Calculated properties

1. Ti6C2N in P42/mnm: vdW-DF-C09 calculated band gap 0.00 eV
2. OsClBr3 in Cc, neutral Os vacancy, 30-atom cell: mBEEF calculated gap between filled and empty levels 0.055 eV
3. YAu2Al4Si in P4/nmm, neutral Au-on-Si antisite, 32-atom cell, from the pure elements: DFT-r2SCAN formation energy -0.38 eV
4. La$_{2}$H$_{5}$ in I4$_{1}$/amd, point defect O$_{\mathrm{i}}^{0}$, 28-atom cell: mBEEF (remark: doubtful: the average over energy may be far from the value at the Fermi level itself, and can even change the other way) density of states within about 0.4 eV of the Fermi level 0.136 states/eV per atom
5. TiO<sub>2</sub>-II in Pbcn, orthorhombic, potassium at the titanium position, 1 in 8: r2SCAN+D3(BJ)-ATM net spin moment of the cell 3 μB, largest spin moment on one atom 0.808 μB
6. Pb$_{3}$O$_{4}$ in Pbam: MN12-SX calculated widest gap near the Fermi level 1.994 eV, calculated gap between filled and empty levels 1.994 eV [measured: Pb3O4 (P42/mbc): band gap 2.1 eV (diffuse reflectance spectroscopy)]
7. zinc blende ZnS, point defect Cr$_{\mathrm{Zn}}$, 1 in 16: DFT-PBEsol net spin moment of the cell 4 μB, largest spin moment on one atom 3.263 μB
8. NbMoNi$_{2}$Al$_{4}$ in P$\bar{4}$m2, point defect Mo$_{\mathrm{Al}}^{0}$ (next to 4 Al, 2 Mo, 2 Nb and 4 Ni), 32-atom cell: DFT-r2SCAN mean outward shift of the defect site's first shell of neighbours 0.007 Å, largest shift of a host atom 0.153 Å
9. (110)-oriented CsCl-type LiTl surface, 21.7 Å film: DFT-r2SCAN mean distance to the nearest neighbour 2.969 Å, distance between the film's outermost nuclei 19.86 Å, shortest distance between two atoms 2.931 Å
10. K$_{2}$FeO$_{6}$I in Fm$\bar{3}$m, point defect V$_{\mathrm{I}}^{0}$, 40-atom cell: DFT-r2SCAN (remark: not the ground state; doubtful: the moment doesn't fit the electron count, so bands are partly filled on this k-mesh) net spin moment of the cell 13.67 μB, largest spin moment on one atom 4.050 μB
11. AgZn$_{7}$Ga$_{4}$ in P$\bar{3}$m1, point defect Ag$_{\mathrm{Zn}}^{0}$ (site 2 of 4), 48-atom cell, from the pure elements: DFT-r2SCAN formation energy 0.03 eV
12. (010)-oriented Ba$_{2}$GaSnAs surface in P2$_{1}$/m, 4.6 Å film: DFT-r2SCAN electron affinity 2.37 eV
13. BeZnS$_{2}$, slab model of the (010) surface, about 12 Å thick ({10-10} on the underlying hexagonal axes): HSEsol ionization potential 6.69 eV
14. (110)-oriented FrInO$_{2}$ surface in I$\bar{4}$2d, 15.7 Å film: HISS calculated band gap 3.51 eV
15. Ag$_{2}$TeS in Cmc2$_{1}$, point defect H$_{\mathrm{i}}^{0}$, 32-atom cell: DFT-HSE06 density of states within about 0.4 eV of the Fermi level 0.145 states/eV per atom
16. In$_{3}$GaSe$_{2}$S$_{2}$ in Pm: r2SCAN+D3(BJ) lattice constant a 6.721 Å, lattice constant b 3.858 Å, lattice constant c 8.516 Å, β of the conventional cell 104.9 °
17. VCoNi$_{3}$Si$_{7}$ in Amm2: BLYP density of states within about 0.4 eV of the Fermi level 0.396 states/eV per atom
18. Hf3Cr2N5 in I4/mmm, (110) surface, 8.8 Å film: DFT-PBEsol work function 2.90 eV
19. (11$\bar{2}$0)-oriented Pb$_{3}$CdTe$_{4}$ surface in R$\bar{3}$m, 6.7 Å film: DFT-HSE06 surface energy 0.34 J/m2
20. Ga3TeSeS in Cm, sheet, 1 layer: r2SCAN+D3(BJ) (remark: doubtful) ionization potential 5.43 eV
21. GaAl2N3 in I-4m2, neutral Ga-on-N antisite (next to 2 Al and 2 Ga), 54-atom cell, from the pure elements: DFT-HSE06 (remark: doubtful: it includes the strain energy of another functional's geometry) formation energy 9.59 eV
22. (010)-oriented Hf$_{3}$ZrC$_{2}$N$_{2}$ surface in C2/m, 6.5 Å film: DFT-r2SCAN density of states within about 0.2 eV of the Fermi level 0.542 states/eV per atom
23. (10$\bar{1}$0)-oriented wurtzite LiBr surface, 14.3 Å film: DFT-HSE06 calculated band gap 6.02 eV [measured: bulk LiBr (NaCl structure, Fm-3m): band gap 7.6 eV]
24. Hf2Ti3VN6 in Pm: PBEsol+DMFT largest lasting moment of a d shell in the paramagnet 2.096 μB, largest instantaneous moment of a d shell 2.512 μB